Formula, Space group, Method, Energy gain ΔE of the spin-spiral (SS) state vs. the lowest collinear state [meV per magnetic atom], Magnitude of the spin-spiral wave vector q [° per nm], Angular deviation δθ from collinearity for the nearest twisted spin pair in the magnetic spiral [°]
CoFe2GeTe2, R3m, r²SCAN, 0.0, 0, 0.00